Calculated properties

According to HSE06, Y on Sn's site in rutile SnO2 in P42/mnm (charge 0, spin 1/2, about Cs symmetry, nucleus: Sn with 6 O at 1.99 to 2.15 Å, 2.15 Å from the atom with the most spin) (remark: the isotropic part lacks core polarization) has an isotropic ¹¹⁹Sn hyperfine coupling a of 105 MHz and an axial ¹¹⁹Sn hyperfine coupling b (A∥ = a + 2b) of 5.33 MHz.